Computed values

HSE06-D3(BJ)//r²SCAN+rVV10 run on a-SiO2 (4.1 OH/nm²), reaction (O)2AlCl* + H2O → (O)2Al(OH)* + HCl (co-reactant's ligand exchange; following O-H* + AlCl3 → O-AlCl2* + HCl and then O-H* + O-AlCl2* → (O)2AlCl* + HCl; the grafted Al is bonded to two O and one OH of the surface), 1.45 nm² cell (remark: not checked against measurements; includes a rearrangement of the surface; one patch of a glass that a learned potential made) finished: reactant adsorption energy (negative if bound) = -1.35 eV